First-principles data

the Al_Ti substitutional defect at the Σ5 (310)[001] STGB in B1-type TiN (A = 0.57 nm² per solute) was studied in r²SCAN (remark: not checked against measurements), where its E_seg at the most stable segregation site, relative to a substitutional site in bulk TiN (negative if bound) equals -0.04 eV.